Calculated properties

Compound & Space group & Case & experiment & Theory & Result \\
\hline
caesium bromide & P6$_3$/mmc & input structure in space group P63/mmc & CsBr (CsCl structure, Pm-3m): transverse speed of sound 1.393 km/s (polycrystal, derived from elastic constants and density, VRH average); CsBr (CsCl type, Pm-3m): Debye temperature 118 K (298 K, diffraction, X-ray Debye-Waller factors) & DFT (PBEsol) & transverse sound velocity v$_t$ of the polycrystalline aggregate 1.171 km s⁻¹; Debye temperature (elastic) 108.8 K \\
half-Heusler ZrCoBi & - & ε_[110] = -1%, uniaxial & - & DFT (r2SCAN) & volume 19.6 Å³ per atom \\